Ru(0001), with a full layer of H in fcc hollows, surface Ru atom (bonded to 2 H and 9 Ru; level with the adsorbate-free surface's top heavy atom; one of 3 alike) beside reacted ZrCp(NMe2)3 (turned into C11H24N3Zr (with H from the slab, with no bond to the surface)), coverage 0.99 per nm²; RPBE ΔSCF on r2SCAN+rVV10 geometries (remark: its lab check passed, but had no case like this; other products may be lower); Ru 3d5/2 BE (vs. E_F, one-point calibration to experiment): 279.73 eV; Ru 3d5/2 relative binding energy (substrate line set to zero): -0.27 eV